Al on N's site in a stack of monoclinic HfO2(010) between TiN(001) electrodes with 3.7 more O per nm², 2.4 Å from the electrode's outer plane at interface 1, at a site bonded to 5 Ti, 9.4×10¹³ per cm²
functional: r²SCAN
remark: one site in one model; the defect moves or rebonds away from this site; includes a wider rearrangement of the stack; not checked against measurements
formation energy at the electrode's Fermi level (against fcc Al and N2 molecules): 1.90 eV

nitrogen vacancy in an O-excess (5.2 nm⁻²) stack of amorphous ZrO<sub>2</sub> between TiN(001) electrodes, located in the electrode at a distance of 4.3 Å from interface #1, CN = 6 (Ti), areal concentration 8.6×10¹³ cm⁻²
functional: r²SCAN
remark: one site in one model; not checked against measurements
defect formation energy at the electrode Fermi level, referenced to N<sub>2</sub> molecules: 3.19 eV